| Compound | Symmetry | System | Functional | Remark | Highest spin moment of any atom [Bohr magnetons] |
|---|---|---|---|---|---|
| MnFe3Co | Imm2, #44 | - | r2SCAN | doubtful: the result may owe much to the strain of another method's geometry | 3.002 |
| WVO4 | Pmn2_1, #31 | (100) facet, 5.6 Å film | HSE06 | - | 1.545 |
| CrAlSe3 | Cmc2_1, #36 | - | r2SCAN | - | 3.056 |
| Co2TeO3Cl2 | P2_1/m, #11 | isolated sheet, 1 layer | r2SCAN | - | 2.594 |
| LiLa2FeO6 | R-3, #148 | - | MS0 | not the ground state | 2.371 |
| TiVO4 | Imm2, #44 | (010) facet, 3.8 Å film | SOGGA | doubtful | 0.564 |
| wolframite-type iron(III) vanadate | - | (001) facet, 9.5 Å film | LDA | not the ground state | 3.625 |
| UCu2P2 | P-3m1 | (11-20) surface, 3.8 Å film | HSE06 | - | 1.887 |
| MoPO4 | Cmcm, #63 | - | N12 | not the ground state; doubtful: the moment doesn't fit the electron count, so bands are partly filled on this k-mesh | 2.483 |
| Rb2VCl3F | Immm, #71 | (100) facet, 10.5 Å film | HSE06 | not the ground state | 2.415 |
| MnCr2O8 | P-3, #147 | - | r2SCAN | - | 2.515 |
| Ag2CrGaF8 | Cmmm, #65 | (010) facet, 3.8 Å film | LDA | - | 2.980 |
| Ba2LaRuO6 | R-3, #148 | indium substitutional on ruthenium (InRu), 1 in 4 | r2SCAN | not the ground state | 1.612 |
| Ba2CuSi2O7 | P-421m | - | EV93 | - | 0.645 |
| PrSF | P4/nmm, #129 | (100) facet, 5.8 Å film | HSE06 | - | 1.912 |
| NbVO5 | Pnma, #62 | hafnium substitutional on vanadium (Hf_V), 1 in 4 | r2SCAN | - | 0.197 |
| inverse Heusler Mn2CoAl | - | - | PBEsol | doubtful | 2.404 |
| FeIr3 | Pm-3m, #221 | - | vdW-DF | doubtful: the result may owe much to the strain of another method's geometry | 2.224 |
| MnBiSe2Br | - | (001)-cut slab, about 13 Å thick, with Sb for the outermost Bi | HSE12 | - | 4.575 |
| MnTeMoO6 | - | sheet | r2SCAN | - | 4.351 |
| CaFeO2Cl | C2/m, #12 | - | MS-B86bl | - | 4.079 |
| VSe2 | - | sheet | EV93 | - | 1.007 |
| V2AgO6 | P-1, #2 | - | TASK | - | 0.474 |
| ferropseudobrookite (ferrous dititanate) | - | (001) facet, 10.0 Å film | r2SCAN | - | 3.467 |